crystal	space group	functional	bulk modulus [GPa]
hexagonal Fe₂Pd	P-6m2, no. 187	SevenNet-l3i5 (machine-learned potential)	176